DFT results

crystal  space group  functional  result
Pr₂MoC₂  P4₂/mnm  r²SCAN  bulk modulus B 125 GPa
SrLa₄Au₅  P4/mmm  r²SCAN  elastic modulus c11 92.7 GPa; elastic modulus c12 47.5 GPa; elastic modulus c13 48.3 GPa; elastic modulus c33 97.9 GPa; elastic modulus c44 19.0 GPa; elastic modulus c66 22.4 GPa
m-zirconium dioxide  -  r²SCAN  elastic modulus c46 -9.8 GPa
Ba8P3NBr4  R-3m  r2SCAN+rVV10 shifted to the HSE06 gap  calculated absorption edge offset above Eg 0.05 eV; E_onset (direct absorption, α = 10/μm) 2.59 eV; α_dir(589 nm) 4.0 per μm; ideal PCE at 0.5 μm absorber thickness (direct transitions only) 25.2 %
Si(NH3)2F4  P21/c  r2SCAN+rVV10  F 2p orbital occupancy per atom 5.7; occupied F 2p band centre relative to the VBM -1.92 eV
Tl₂YNpCl₈  P2/m  r2SCAN+rVV10  net spin moment 0.33 μ_B/atom
CuGaAl  P4₂/mmc  r²SCAN  cell volume per atom 15.7 Å³/atom
Ba₃Bi₂O₇  I4/mmm  r²SCAN  visible light transmittance of a 10 nm film 95 %; hyperbolic window width 0.59 eV; mean imaginary part of the interband dielectric function from 800 to 2500 nm 3.2
Sr6Ca2Mn5Fe3O24  P2  r2SCAN+U  Fe–O nearest-neighbor distance 1.89 Å; Mn–O nearest-neighbor distance 1.89 Å; Ca–O nearest-neighbor distance 2.49 Å; Sr–O nearest-neighbor distance 2.56 Å
YbMg₂RuH₈  P-3m1  r2SCAN shifted to the HSE06 gap  calculated absorption edge offset above Eg 0.25 eV; E_onset (direct absorption, α = 10/μm) 2.25 eV; α_dir(589 nm) 0.00 per μm; ideal PCE at 0.5 μm absorber thickness (direct transitions only) 16.2 %
NaSrMnH₆  F-43m  r²SCAN  Mn–H nearest-neighbor distance 1.65 Å; Na–H nearest-neighbor distance 2.62 Å; Sr–H nearest-neighbor distance 2.62 Å
Sc₃AsOS  P2₁/m  r²SCAN  calculated band-gap energy 0.00 eV
ScAlSi  P-62m  r²SCAN  bare intraband plasma frequency ħω_p 2.59 eV; minimum principal-axis bare plasma energy ħω_p,min 2.41 eV; energy of the lowest-lying plasmon 16.41 eV; solar absorptance at zero transmittance 42 %; visible light transmittance of a 10 nm film 18 %; hyperbolic window width 0.00 eV
C₈H₉BrF₃NO  P1  r2SCAN+rVV10  formation energy from the elements -0.47 eV per atom
Ba₂Au₅In₃  P-4m2  r²SCAN  mean atoms-in-molecules (AIM) basin volume for Ba 27.1 Å³; mean atoms-in-molecules (AIM) basin volume for Au 26.2 Å³; mean atoms-in-molecules (AIM) basin volume for In 25.5 Å³
BaZn₅  Cmcm  r²SCAN  interband part of Im ε(ω) at a photon energy of 3 eV 16; interband part of Im ε(ω) at a photon energy of 5 eV 3.9